Calculated properties

Q: What does HSE06 give for pyrochlore thulium stannate?
A: The largest eigenvalue of the κl tensor at 300 K (HSE06 + BTE) is 2.32 W/m·K.

Task: estimate the r²SCAN result for Nb2Zr3Si3 [P63/mcm].
Answer: volumetric mass density 6.29 g cm⁻³, decomposition energy ΔEd (compound minus competing phases) 16 meV per atom, energy of cohesion 6.35 eV/atom and DOS at the Fermi level 0.54 per eV per atom

Q: What does Boltzmann equation in r²SCAN give for 2H-copper scandium oxide?
A: The proportion of κL due to wave-like phonon tunnelling at 300 K (Boltzmann equation, r2SCAN) is 0.90 % and the r2SCAN BTE mode-averaged phonon linewidth normalized by frequency at 300 K is 1.31 %.

Task: estimate the vdW-DF-cx result for Nb3Te2 [I4/mmm].
Answer: E_form -0.4 eV/atom

Task: estimate the r²SCAN result for Ir3Ba2O8 [C2/m].
Answer: E_form -1.6 eV/atom

Q: What does HSE06 with independent particles, at long wavelengths give for MgBiF6 [R-3]?
A: The static birefringence Δn (HSE06, IPA) is 0.003 and the n(0) (HSE06, IPA) is 1.59.

Task: estimate the r²SCAN result for SrGaGe [P63/mmc].
Answer: magnetic moment per atom 0.0 Bohr magnetons per atom

Q: What does r²SCAN give for zircon-type thorium silicate?
A: The magnetic moment per atom is 0.0 Bohr magnetons per atom.

Q: What does r²SCAN give for a (001)-oriented Ni4YGe2 surface [Pnma] (spin polarisation off)?
A: The work function φ is 4.0 eV.

Q: What does r²SCAN give for Tl5Au6Cs3 [Immm]?
A: The cell volume per atom is 31 Å^3/atom.

Q: What does HSE06 give for GaSc2Te [Cmcm]?
A: The phonon mean free path at which the normalized cumulative κL reaches 0.5 (BTE with HSE06, T = 300 K) is 28.2 nm and the HSE06 four-phonon scattering fraction for heat-carrying modes at 300 K is 9.5 %.

Q: What does r²SCAN give for Rh7Sc4As6 [Im-3m]?
A: The intermediate-to-maximum principal plasma frequency ratio is 1, the solar absorptivity of a planar surface is 48 %, the visible light transmission (VLT) at 10 nm film thickness is 21 %, the −ε′/ε″ (300 nm) is 0.207, the optical reflectance for 300 nm light is 54 % and the polarization contrast in reflectance at 300 nm is 0 points.

Q: What does HSE06 with spin-orbit coupling where it matters, over all directions give for GaZnAsS [R3m]?
A: The effective mass of electrons is 0.14 m0.

Q: What does HSE06 give for Ga2CuAgTe2Se2 [C2] (temperature: 300)?
A: The phonon thermal conductivity along c at 300 K from Boltzmann transport calculations with the HSE06 hybrid functional is 2.09 W/m·K.

Q: What does Eliashberg theory (on r²SCAN's linear response, with PBEsol's spin-orbit correction) give for TaSrN2 [R-3m]?
A: The r2SCAN superconducting coherence length in the clean limit, including any spin-orbit correction is 28 nm, the electron–phonon coupling constant times mean square phonon energy (r2SCAN, including any spin–orbit correction) is 1232 meV² and the logarithmic average phonon frequency ω_log is 18.4 meV.

Task: estimate the HSE06 result for CdMgGe2P4 [I-4].
Answer: computed lowest direct bandgap 2.15 eV